formula  system  method  remark  result
O-site C with added H close to the a-Al₂O₃/a-InGaZnO₄ interface  d_int = 0.1 Å (in a-InGaZnO₄, from interface #2)  r²SCAN  one site in one model; includes a wider rearrangement of the stack; an unsure charge correction; its depth differs with its charge; the passivant doesn't stay bonded at the defect; not checked against measurements  binding energy (positive if bound) relative to a free H atom (Fermi level at the VBM of amorphous InGaZnO4) 4.29 eV; binding energy (positive if bound) relative to a free H atom (Fermi level at mid-gap of amorphous InGaZnO4) 3.54 eV; binding energy (positive if bound) relative to a free H atom (Fermi level at the CBM of amorphous InGaZnO4) 2.78 eV
near-interface O vacancy with incorporated H in the HfSiO₄/Si(001) stack  0.4 Å from the upper (001) face of Si, interface 1, into amorphous HfSiO₄  HISS  one site in one model; a lower structure may be missing; not checked against measurements  binding energy (positive if bound) relative to a free H atom (Fermi level at the VBM of Si) 3.17 eV
C on O's site with added H near the interface of amorphous HfO2 on amorphous InGaZn4O7  0.2 Å into the amorphous HfO2 from interface 1  r²SCAN  one site in one model; includes a wider rearrangement of the stack; the passivant doesn't stay bonded at the defect; not checked against measurements  binding energy (positive if bound) relative to a free H atom (charge +4 before and after) 1.16 eV; binding energy (positive if bound) relative to a free H atom (charge +3 before and after) 2.60 eV; binding energy (positive if bound) relative to a free H atom (charge +2 before and after) 2.31 eV; binding energy (positive if bound) relative to a free H atom (charge +1 before and after) 3.06 eV
oxygen vacancy with incorporated hydrogen near the interface between amorphous HfO₂ and the amorphous Al₂O₃ beneath it  d_int = 1.9 Å (in a-HfO₂, from interface #1)  r²SCAN  one site in one model; the defect moves or rebonds away from this site; a lower structure may be missing; the passivant doesn't stay bonded at the defect; a nearby site is lower; a lower state of another sort isn't counted; includes a wider rearrangement of the stack; not checked against measurements  binding energy (positive if bound) relative to a free H atom (Fermi level at the VBM of amorphous HfO2) 3.15 eV
oxygen vacancy with an added hydrogen atom near the interface of amorphous SiO₂ deposited on β-Ga₂O₃(2̄01)  1.0 Å inside β-phase Ga₂O₃ from interface #1  HISS  one site in one model; the passivant doesn't stay bonded at the defect; its depth differs with its charge; not checked against measurements  binding energy (positive if bound) relative to a free H atom (charge +1 before and after) 4.47 eV; binding energy (positive if bound) relative to a free H atom (Fermi level at the CBM of β-Ga2O3) 2.08 eV
an O vacancy with added H near the interface of amorphous La2O3 on amorphous SiO2  3.1 Å into the amorphous La2O3 from interface 1  r²SCAN  one site in one model; a lower structure may be missing; the passivant doesn't stay bonded at the defect; includes a wider rearrangement of the stack; its depth differs with its charge; not checked against measurements  binding energy (positive if bound) relative to a free H atom (charge +2 before and after) 1.82 eV
oxygen-vacancy–hydrogen complex near the interface of amorphous-Al₂O₃-capped monolayer WSe₂  d_int = 1.7 Å (in a-Al₂O₃, from interface #1)  HSE06+D3(BJ)  one site in one model; a lower structure may be missing; not checked against measurements  binding energy (positive if bound) relative to a free H atom (Fermi level at the VBM of monolayer WSe2) 3.37 eV
sulfur-vacancy–hydrogen complex near the interface of amorphous-SiO₂-capped monolayer MoS₂  d = 1.5 Å from interface 1 into ML MoS₂  HSE06+D3(BJ)  one site in one model; a broken-symmetry spin state; not checked against measurements  binding energy (positive if bound) relative to a free H atom (charge -1 before and after) 2.87 eV; binding energy (positive if bound) relative to a free H atom (Fermi level at the CBM of monolayer MoS2) 2.87 eV
oxygen vacancy with incorporated hydrogen near the interface between amorphous Al₂O₃ and the amorphous SiO₂ beneath it  d_int = 5.2 Å (in a-Al₂O₃, from interface #1)  HISS  one site in one model; not checked against measurements  binding energy (positive if bound) relative to a free H atom (charge -1 before and after) 2.95 eV; binding energy (positive if bound) relative to a free H atom (Fermi level at the CBM of amorphous Al2O3) 2.03 eV
oxygen vacancy with incorporated hydrogen near the interface between amorphous Al₂O₃ and the amorphous In₃GaZn₂O₈ beneath it  d_int = 1.3 Å (in a-Al₂O₃, from interface #1)  HSE06  one site in one model; the defect moves or rebonds away from this site; a lower state of another sort isn't counted; a lower structure may be missing; the passivant doesn't stay bonded at the defect; includes a wider rearrangement of the stack; not checked against measurements  binding energy (positive if bound) relative to a free H atom (Fermi level at mid-gap of amorphous In3GaZn2O8) 4.42 eV; binding energy (positive if bound) relative to a free H atom (Fermi level at the CBM of amorphous In3GaZn2O8) 3.29 eV
dangling bond on twofold Hf-coordinated O with H added near the interface between amorphous HfO₂ and a WS₂ monolayer  d_int = 1.2 Å (in a-HfO₂, from interface #1)  HSE06+D3(BJ)  one site in one model; a lower structure may be missing; not checked against measurements  binding energy (positive if bound) relative to a free H atom (charge 0 before and after) 5.28 eV; binding energy (positive if bound) relative to a free H atom (Fermi level at the VBM of monolayer WS2) 4.89 eV; binding energy (positive if bound) relative to a free H atom (Fermi level at mid-gap of monolayer WS2) 3.86 eV; binding energy (positive if bound) relative to a free H atom (Fermi level at the CBM of monolayer WS2) 2.83 eV
C on Ga's site with added H near the interface of Si3N4 on the polar faces of GaN  interface 1 (Si₃N₄ on Ga-polar GaN(0001)), 0.5 Å into the GaN  HISS  one site in one model; includes a wider rearrangement of the stack; not checked against measurements  binding energy (positive if bound) relative to a free H atom (charge +1 before and after) 3.19 eV; binding energy (positive if bound) relative to a free H atom (charge 0 before and after) 3.90 eV; binding energy (positive if bound) relative to a free H atom (charge -1 before and after) 3.15 eV; binding energy (positive if bound) relative to a free H atom (charge -2 before and after) 3.51 eV; binding energy (positive if bound) relative to a free H atom (Fermi level at the CBM of GaN) 3.19 eV
a P vacancy with added H near the interface of pseudomorphic In0.5Ga0.5As on InP(001)  2.3 Å into the InP from interface 1  HSE06  one site in one model; not checked against measurements  binding energy (positive if bound) relative to a free H atom (Fermi level at the CBM of In0.5Ga0.5As) 2.34 eV
O-site N with added H close to the a-HfO₂/a-In₃GaZn₂O₈ interface  d_int = 2.6 Å (in a-In₃GaZn₂O₈, from interface #1)  r²SCAN  one site in one model; includes a wider rearrangement of the stack; the passivant doesn't stay bonded at the defect; not checked against measurements  binding energy (positive if bound) relative to a free H atom (charge +1 before and after) 3.68 eV
substitutional B on the Si site with added H near the SiO₂/4H-SiC{0001} interface  4H-SiC(0001) Si-face/SiO₂, interface no. 1, 3.7 Å on the semiconductor side  r²SCAN  one site in one model; not checked against measurements  binding energy (positive if bound) relative to a free H atom (charge 0 before and after) 3.95 eV; binding energy (positive if bound) relative to a free H atom (charge -1 before and after) 1.05 eV; binding energy (positive if bound) relative to a free H atom (Fermi level at the VBM of 4H-SiC) 3.95 eV; binding energy (positive if bound) relative to a free H atom (Fermi level at mid-gap of 4H-SiC) 2.74 eV; binding energy (positive if bound) relative to a free H atom (Fermi level at the CBM of 4H-SiC) 1.44 eV
N on O's site with added H near the interface of amorphous SiO2 on amorphous InGaZnO4  1.1 Å into the amorphous InGaZnO4 from interface 2  HSE06  one site in one model; includes a wider rearrangement of the stack; an unsure charge correction; the passivant doesn't stay bonded at the defect; not checked against measurements  binding energy (positive if bound) relative to a free H atom (Fermi level at the VBM of amorphous InGaZnO4) 4.51 eV; binding energy (positive if bound) relative to a free H atom (Fermi level at mid-gap of amorphous InGaZnO4) 3.20 eV
O-site C with added H close to the a-Al₂O₃/a-InGa₃Zn₂O₈ interface  d_int = 1.0 Å (in a-InGa₃Zn₂O₈, from interface #1)  HISS  one site in one model; includes a wider rearrangement of the stack; an unsure charge correction; the passivant doesn't stay bonded at the defect; its depth differs with its charge; not checked against measurements  binding energy (positive if bound) relative to a free H atom (charge +6 before and after) 1.05 eV; binding energy (positive if bound) relative to a free H atom (Fermi level at the VBM of amorphous InGa3Zn2O8) 6.33 eV; binding energy (positive if bound) relative to a free H atom (Fermi level at mid-gap of amorphous InGa3Zn2O8) 4.42 eV
N on As's site with added H near the interface of Al2O3 on As-terminated In0.5Ga0.5As(001)  3.8 Å deep in In₀.₅Ga₀.₅As, interface 1, top As-terminated In₀.₅Ga₀.₅As(001)/Al₂O₃ interface  HISS  one site in one model; includes a wider rearrangement of the stack; not checked against measurements  binding energy (positive if bound) relative to a free H atom (Fermi level at the CBM of In0.5Ga0.5As) 2.78 eV
C on N's site with added H near the interface of SiO2 on the polar faces of GaN  3.9 Å into the GaN from interface 1, the Ga face, (0001), of GaN against SiO2  HSE06  one site in one model; not checked against measurements  binding energy (positive if bound) relative to a free H atom (charge +1 before and after) 3.26 eV; binding energy (positive if bound) relative to a free H atom (charge 0 before and after) 3.40 eV; binding energy (positive if bound) relative to a free H atom (Fermi level at the VBM of GaN) 3.26 eV; binding energy (positive if bound) relative to a free H atom (Fermi level at mid-gap of GaN) 2.66 eV; binding energy (positive if bound) relative to a free H atom (Fermi level at the CBM of GaN) 1.05 eV
an O vacancy with added H near the interface of amorphous HfO2 on amorphous SiO2 (model 2)  0.3 Å into the amorphous HfO2 from interface 1  r²SCAN  one site in one model; not checked against measurements  binding energy (positive if bound) relative to a free H atom (charge +1 before and after) 4.02 eV; binding energy (positive if bound) relative to a free H atom (charge 0 before and after) 1.92 eV; binding energy (positive if bound) relative to a free H atom (Fermi level at the CBM of amorphous HfO2) 3.22 eV
Ga vacancy with added H near the interface of pseudomorphic Al₀.₂₅Ga₀.₇₅N on GaN(0001)  4.2 Å into the Al0.25Ga0.75N from interface 1, the Ga face, (0001), of GaN against Al0.25Ga0.75N  HISS  one site in one model; not checked against measurements  binding energy (positive if bound) relative to a free H atom (charge 0 before and after) 5.03 eV; binding energy (positive if bound) relative to a free H atom (charge -1 before and after) 5.01 eV; binding energy (positive if bound) relative to a free H atom (charge -2 before and after) 5.05 eV; binding energy (positive if bound) relative to a free H atom (Fermi level at mid-gap of GaN) 5.01 eV; binding energy (positive if bound) relative to a free H atom (Fermi level at the CBM of GaN) 3.67 eV
an O vacancy with added H near the interface of amorphous Al2O3 on β-Ga2O3(-201)  6.0 Å into the β-Ga2O3 from interface 1  HISS  one site in one model; the passivant doesn't stay bonded at the defect; its depth differs with its charge; not checked against measurements  binding energy (positive if bound) relative to a free H atom (Fermi level at the VBM of β-Ga2O3) 5.56 eV; binding energy (positive if bound) relative to a free H atom (Fermi level at mid-gap of β-Ga2O3) 2.88 eV
regular As–As bond with an extra H near the interface of As-terminated GaAs(001) capped by Al₂O₃  1.0 Å deep in GaAs, interface 1, top As-terminated GaAs(001)/Al₂O₃ interface  HSE06  one site in one model; includes a wider rearrangement of the stack; not checked against measurements  binding energy (positive if bound) relative to a free H atom (Fermi level at the VBM of GaAs) 1.85 eV
In-site Zn with added H close to the a-HfO₂/a-In₂O₃ interface  d_int = 3.1 Å (in a-In₂O₃, from interface #1)  HSE06  one site in one model; its depth differs with its charge; not checked against measurements  binding energy (positive if bound) relative to a free H atom (Fermi level at the CBM of amorphous In2O3) 4.43 eV
N_Si–H complex near the Si(001)/Si₂N₂O interface  d_int = 3.9 Å (in Si, from interface #1)  HISS  one site in one model; includes a wider rearrangement of the stack; not checked against measurements  binding energy (positive if bound) relative to a free H atom (charge 0 before and after) 4.01 eV; binding energy (positive if bound) relative to a free H atom (Fermi level at the CBM of Si) 3.70 eV
O dangling bond (backed by one Hf) with added H near the interface of amorphous HfO2 on monolayer WSe2  d_int = 1.3 Å (in a-HfO₂, from interface #1)  HSE06+D3(BJ)  one site in one model; includes a wider rearrangement of the stack; the defect moves or rebonds away from this site; a lower structure may be missing; not checked against measurements  binding energy (positive if bound) relative to a free H atom (Fermi level at the VBM of monolayer WSe2) 5.07 eV
Pt at the Si site with added H near the interface of a HfO₂/SiO₂ bilayer on Si₀.₇₅Ge₀.₂₅(001) strained to match Si  Si₀.₇₅Ge₀.₂₅ side, 3.1 Å from interface 1, i.e. the upper (001) face of Si₀.₇₅Ge₀.₂₅ meeting SiO₂  HSE06  one site in one model; not checked against measurements  binding energy (positive if bound) relative to a free H atom (charge 0 before and after) 2.21 eV; binding energy (positive if bound) relative to a free H atom (charge -1 before and after) 2.54 eV; binding energy (positive if bound) relative to a free H atom (charge -2 before and after) 2.26 eV; binding energy (positive if bound) relative to a free H atom (Fermi level at the VBM of Si0.75Ge0.25) 2.21 eV; binding energy (positive if bound) relative to a free H atom (Fermi level at mid-gap of Si0.75Ge0.25) 2.46 eV; binding energy (positive if bound) relative to a free H atom (Fermi level at the CBM of Si0.75Ge0.25) 2.53 eV